Simulation summary

Task: estimate the r2SCAN meta-GGA result for monoclinic Li3TcO5 (space group Cc, #9).
Answer: O Bader charge -1.08 e